Ta3Nb3W4Mo4 (Amm2), Amm2 order with 33% unlike pairs / HSE06 (remark: doubtful: it includes the strain energy of another functional's geometry) / heat of formation: -0.06 eV/atom
Hf5WZn2 (#139) / HSE06 / heat of formation: 0.00 eV/atom
CeNbO4 (#15) / r2SCAN (remark: doubtful: it includes the strain energy of another functional's geometry) / heat of formation: -3.40 eV/atom
CdSn2S3 (I4/mmm) / PBEsol / heat of formation: -0.47 eV/atom
MnFe3Co2Pt4 (#25) / SCAN+rVV10 (remark: doubtful: it includes the strain energy of another functional's geometry) / heat of formation: -0.29 eV/atom
Lu2S2Te (#164) / r2SCAN / heat of formation: -2.03 eV/atom
Ca2BO3F (#167) / PBEsol / heat of formation: -3.01 eV/atom
KB2BiO6 (#148) / optB88-vdW / heat of formation: -2.01 eV/atom
FeCo2Se4 (#12) / PBEsol / heat of formation: -0.34 eV/atom
BeMg2SSe2 (Imm2) / HSE06 / heat of formation: -1.23 eV/atom
ordered ScSi1.25Ge0.75 (#8) / PBEsol / heat of formation: -0.62 eV/atom
SnAg3Au3In5 (#156) / r2SCAN / heat of formation: -0.05 eV/atom
Co3Pd (Pmmn) / HSE06 (remark: doubtful: it includes the strain energy of another functional's geometry) / heat of formation: -0.10 eV/atom
niningerite (MgS) / LDA / heat of formation: -1.60 eV/atom [experiment: formation enthalpy = -79.4 kcal/mol (298 K)]
Ti5Mo4 (P-3m1) / HSE06 / heat of formation: -0.04 eV/atom
Ni4Au3 (#139), FM / r2SCAN / heat of formation: 0.10 eV/atom
BaMg2Au2 (I4/mmm) / MACE-MPA-0 (machine-learned potential) / heat of formation: -0.62 eV/atom
Sc2Se3 (#62) / mBEEF (remark: doubtful: it includes the strain energy of another functional's geometry) / heat of formation: -1.70 eV/atom
VCr2InB4 (Pmmm) / PET-OMat-S (machine-learned potential) / heat of formation: -0.38 eV/atom
SrMnNiGe2 (#5) / HSE06 (remark: doubtful: it includes the strain energy of another functional's geometry) / heat of formation: -0.42 eV/atom
Cd6Zn4Se2TeS7 (Pm) / WC (remark: doubtful: it includes the strain energy of another functional's geometry) / heat of formation: -0.59 eV/atom
Ag2SiTe3 (#44) / MS-B86bl / heat of formation: -0.05 eV/atom
Pb3HgTe4 (#123) / r2SCAN / heat of formation: -0.36 eV/atom
Ba3Au2P4 (#12) / PBEsol / heat of formation: -0.87 eV/atom